Within B2GP-PLYP-D3(BJ)//ωB97X-D3(BJ), gaseous Cr(C6H6)(CO)2⁺ (quartet, cation of: (benzene)dicarbonylchromium) (remark: spin-contaminated) is found to have a sextet–quartet electronic energy gap, E(sextet) − E(quartet) of 0.17 eV.